Compound	Symmetry	System	Theory	Remark	Result
cubic MnRhTe	F-43m, No. 216	-	DFT-r2SCAN	-	magnetization M 1.36 μB per atom
cubic W3Mo5	Im-3m, No. 229	-	DFT-HSE06	-	mean density of states in a window of roughly ±0.4 eV centred on E_F 0.392 states/eV per atom
ScSbTe	Pnma	(010) surface, 4.0 Å film	optPBE-vdW	-	γ_surf 0.60 J m⁻²
cubic ZnTa2N4	Fd-3m, No. 227	Vac_N[0], vs. pure elements, 28 atoms/cell	DFT-HSE06	doubtful: it includes the strain energy of another functional's geometry	formation enthalpy 2.90 eV
monoclinic Sc2Cr2CSi2(1 0 0) surface	C2/m, No. 12	thickness t = 4.2 Å	DFT-PBEsol	-	workfunction 3.74 eV
tetragonal WCo2Pt(1 0 0) surface	I-4m2, No. 119	thickness t = 9.1 Å	DFT-HSE06	-	mean density of states in a window of roughly ±0.2 eV centred on E_F 0.345 states/eV per atom; spin polarization near the Fermi level 19.06 %; largest local spin magnetic moment μ_spin 2.140 μ_B
tetragonal MnIn	P4/mmm, No. 123	-	DFT-r2SCAN	-	magnetization M 1.90 μB per atom
trigonal Zr6FeBi2	P31m, No. 157	Vac_Zr[0] (14-fold site), vs. pure elements, 27 atoms/cell	PET-MAD-S 1.6 (machine-learned potential)	-	formation enthalpy 2.87 eV
AgIn4	I4/mmm	(110) surface, 7.0 Å film	DFT-HSE06	doubtful: it includes the strain energy of another functional's geometry	γ_surf 0.41 J m⁻²
ScRhCuAl	F-43m	Ni substituting for Rh, 1 in 8	AM05	-	mean density of states in a window of roughly ±0.4 eV centred on E_F 0.553 states/eV per atom
B2 FeSi	-	Sn_Fe, 1 of 16 replaced	SevenNet-0 (machine-learned potential)	-	substitution energy E_sub 3.69 eV
MgCrF6	P312	-	PET-OMat-S (machine-learned potential)	without LO-TO splitting	highest phonon wavenumber at q = 0 (without LO–TO splitting) 592 cm⁻¹
rhombohedral MgLu2TiO6	R-3, No. 148	-	DFT-PBEsol	-	hole effective mass (harmonic mean over directions) 0.966 m_e; Voigt–Reuss–Hill shear modulus 76.30 GPa; Young's modulus E in the Hill approximation 189.8 GPa; stiffness matrix element C11 283.7 GPa; stiffness matrix element C12 118.1 GPa
CaMgN12	F222	-	DFT-PBEsol	doubtful	hole effective mass (harmonic mean over directions) 4.554 m_e
LaTiAlGe2	I-4m2	(100) surface, 6.1 Å film	DFT-r2SCAN	-	mean density of states in a window of roughly ±0.2 eV centred on E_F 0.708 states/eV per atom
HgPb2Br4	C2/m	(110) surface, 4.2 Å film	HSEsol	doubtful: it includes the strain energy of another functional's geometry	γ_surf 0.11 J m⁻²
trigonal MgMn2O8	P-3m1, No. 164	two-dimensional crystal, layer number N = 1	r2SCAN+D3(BJ)	-	electron affinity 6.63 eV
orthorhombic CdSiSbAs	I2_12_12_1, No. 24	-	DFT-r2SCAN	-	cell volume per atom 27.1 Å^3/atom
CdHg3ZnS5	Cm	neutral H interstitial, 30-atom cell, from the pure elements	PET-OMat-S+D3(BJ) (machine-learned potential)	-	formation enthalpy 0.61 eV
orthorhombic Sr2OTe(1 0 0) surface	Cmcm, No. 63	thickness t = 10.6 Å	DFT-r2SCAN	-	γ_surf 0.72 J m⁻²
tetragonal Fe2Al	I4/mmm, No. 139	-	DFT-PBEsol	doubtful: it relaxed to a cell whose proportions differ from the given one's by over 8%	aggregate compressional wave velocity V_P 6.053 km s⁻¹; speed of sound (shear waves, polycrystal) 3.416 km s⁻¹; θ_D from the mean sound velocity 499.9 K
orthorhombic Eu2CuAu3Ge4	C222, No. 21	-	DFT-PBEsol	-	magnetization M 1.36 μB per atom
monoclinic Al2O3	Pm, No. 6	N_O (site 8 of 9), 1 of 18 replaced	evGW0@r2SCAN	-	calculated HOMO-LUMO energy gap ΔE_HL 4.704 eV
orthorhombic CaNi2O5(1 0 0) surface	Pmmn, No. 59	thickness t = 5.4 Å	DFT-HSE06	-	calculated energy gap 2.20 eV